Calculated properties

crystal & symmetry & method & magnetic moment [Bohr magnetons per atom] \\
\hline
AuAl & Pnma, no. 62 & r²SCAN & 0.00 \\
Hg$_{2}$SnSe$_{4}$ & I$\bar{4}$, no. 82 & r2SCAN+rVV10 & 0.00 \\
TlTi$_{11}$Ge$_{11}$TaO$_{48}$ & Amm2, no. 38 & r²SCAN & 0.00 \\
TaNiB & Pnma, no. 62 & r²SCAN & 0.00 \\
Al$_{4}$SnO$_{8}$ & P$\bar{1}$, no. 2 & r²SCAN & 0.00 \\
BaRh$_{4}$Ir$_{4}$Ga$_{6}$Bi$_{2}$ & P4/mmm, no. 123 & r²SCAN & 0.00 \\
Co8Ni & I4/mmm & r²SCAN & 1.73 \\
Rh$_{2}$CuAuZn$_{2}$Ge & I4mm, no. 107 & r²SCAN & 0.00 \\
AgZn$_{3}$ScO$_{5}$ & R3m, no. 160 & r²SCAN & 0.00 \\
SnAs$_{2}$O$_{5}$ & Pbcn, no. 60 & r²SCAN & 0.00 \\
ThB$_{4}$O$_{8}$ & C2/m, no. 12 & HSE & 0.00 \\
Cr$_{2}$SbO$_{6}$ & P4$_{2}$/mnm, no. 136 & r²SCAN & 0.56 \\